Computed values

Formula  Case  Functional  Remark  Result
interstitial hydrogen close to the interface between Si₃N₄ and GaN(11̄00)  5.8 Å into the GaN from interface 2, bonded to 1 Ga + 1 N at charge +1, bonded to 3 Ga at charge -1  HSE06  one site in one model; a metastable level; the H stays a proton, with its electrons on the stack's own atoms; this method missed its lab check  Fermi level position above the GaN VBM where the stable charge state changes between 0 and -1 2.07 eV; thermodynamic transition level (0/-1), energy below the conduction band edge of GaN 1.15 eV; Fermi level above the amorphous Si₃N₄ VBM at which charge states 0 and -1 have equal formation energy 1.10 eV; trap depth below the conduction band of amorphous Si₃N₄, 0/-1 transition 3.34 eV
Se replacing a dangling-bond N atom whose three back-bonds go to Ga, near the Al₂SiO₅/GaN(0001) interface  interface 2 (Al₂SiO₅ on N-polar GaN(0001̄)), 1.2 Å into the GaN  HISS  one site in one model; a metastable level in HSE06; includes a wider rearrangement of the stack; the carrier is trapped on other atoms nearby; the same calculation in HSE06 missed its lab check  Fermi level position above the GaN VBM where the stable charge state changes between +1 and 0 1.35 eV
interstitial oxygen close to the interface between SiO₂ and GaN(11̄00)  5.4 Å into the GaN from interface 1, bonded to 4 Ga at charge +2, bonded to 1 Ga + 1 N at charge 0  r²SCAN  one site in one model; includes a wider rearrangement of the stack; the defect moves or rebonds away from this site; the same calculation in HSE06 missed its lab check  Fermi level position above the GaN VBM where the stable charge state changes between +2 and +1 0.70 eV; Fermi level position above the GaN VBM where the stable charge state changes between +1 and 0 0.89 eV